{"compound": "lanthanum yttrium titanium selenide (LaYTi2Se6)", "space_group": "No. 225", "method": "SevenNet-0 (machine-learned potential)", "min. optical phonon freq. at Γ (imag. as negative) [cm^-1]": -107.0}
{"compound": "HgMn3S3Se", "space_group": "No. 6", "method": "PET-OMat-S+D3(BJ) (machine-learned potential)", "min. optical phonon freq. at Γ (imag. as negative) [cm^-1]": 21.57}
{"compound": "rock-salt LaSb", "space_group": "No. 225", "system": "biaxially strained by +1% in the (001) plane", "method": "GGA-PBEsol", "min. optical phonon freq. at Γ (imag. as negative) [cm^-1]": 122.7}
{"compound": "magnesium zinc oxide (MgZnO2)", "space_group": "No. 156", "system": "biaxially strained by +1.6% in the (0001) plane", "method": "rigid-ion Morse (force field)", "min. optical phonon freq. at Γ (imag. as negative) [cm^-1]": 150.7}